With PBEsol, we obtain for orthorhombic MgKP in #67 (-4.5% biaxial strain in the (110) plane, indexed on the ordered cell) a lattice constant a of 5.970 Å, a lattice constant b of 6.385 Å and a lattice constant c of 7.185 Å. Calculations on a neutral N interstitial in w-boron nitride in #186 (in the nitrogen-rich limit, using a cell of 36 atoms) with PBEsol yield a formation energy of 8.69 eV. Calculations on F incorporated on the N sublattice (next to 2 Hf and 4 Ti) in tetragonal ordered Hf1.5Ti0.5CN in #99 (1 of 8 replaced) with PBE yield a lattice constant a of 3.236 Å, a lattice constant c of 9.060 Å, a mean distance from the doped site to its 6 nearest neighbours of 2.465 Å and a change in volume per atom of 1.259 %. With HSE06, we obtain for GeHfSiN4 in Pm a theoretical band gap of 3.27 eV. Calculations on a (110) slab of indium phosphide (approximately 10 Å thick, with N on the outermost P sites) with r²SCAN+rVV10 yield an electron affinity of 4.72 eV. Calculations on a neutral H interstitial in Li3N in P6/mmm (under +1% of biaxial strain in the (0001) plane, 32-atom cell, Li-rich) with PET-OMat-S+D3(BJ) (machine-learned potential) yield a formation energy of -0.20 eV. Calculations on monoclinic MoSeTe in #8 with HSE06 yield a theoretical smallest direct gap of 1.387 eV. Calculations on a 2D form of ordered Sn0.5Ge0.5Se0.25S1.75 with PBE+D3+SOC (remark: doubtful: it includes the strain energy of another functional's geometry) yield a formation energy of -0.27 eV per atom. With PET-MAD-S 1.6 (machine-learned potential), we obtain for the (11-20) facet of trigonal ordered W0.5Mo0.5N in #156 (5.8 Å thick) a surface energy of 1.35 J/m². With PBEsol, we obtain for tetragonal LaSi2NbO8 in #119 (remark: doubtful) a hole mass (harmonic mean over directions) of 1.262 m_e. With r²SCAN, we obtain for orthorhombic Al5GaAs6 in #25 a lattice constant a of 4.016 Å, a lattice constant b of 12.05 Å and a lattice constant c of 5.669 Å. With PBE, we obtain for a (100) slab of AlMn2Sb (film thickness ~10 Å, plane indexed on the ordered lattice, Pb replacing the outermost Sb atoms) a magnetic moment of 1.40 μB per atom.